Calculated properties

crystal & case & theory & remark & result \\
\hline
intermediate species in the vapor-phase ligand exchange of TaI$_5$ with AlH$_3$ producing TaHI$_4$ and AlH$_2$I & singlet, both breaking and forming bonds present & ωB97X-D3(BJ) & - & tantalum–iodine distance for the bond that the reaction cleaves 2.87 angstrom; Mayer bond order for the tantalum–iodine bond that undergoes cleavage in the reaction 0.67; aluminum–hydrogen distance for the bond that the reaction cleaves 1.70 angstrom; Mayer bond order for the aluminum–hydrogen bond that undergoes cleavage in the reaction 0.38; Ta-H internuclear distance for the bond formed in going from reactants to products 1.88 angstrom; Mayer bond order for the tantalum–hydrogen bond established in the course of the reaction 0.49 \\
gaseous TaI2 & name: tantalum diiodide & ωB97X-D3(BJ) & a ground state's spin is unsure & tantalum–iodine distance (centre to ligand) 2.612 angstrom; bond angle ∠(I–Ta–I) 180 ° \\
gas-phase ligand-exchange reaction TaI$_5$ + Al(CH$_3$)$_3$ → Ta(CH$_3$)I$_4$ + Al(CH$_3$)$_2$I & - & ωB97X-D3(BJ) & - & reacting Ta-I bond length in reactant 1 2.61 angstrom; BO_Mayer(Ta–I) of the reacting bond in reactant 1 1.26; q$_{Hirshfeld}$(Ta) in the first reactant 0.34 e; reacting Al-C bond distance in reactant 2 1.96 angstrom; Al-C Mayer BO (reacting bond, reactant 2) 1.05; Hirshfeld atomic charge q(Al) in the second reactant 0.59 e \\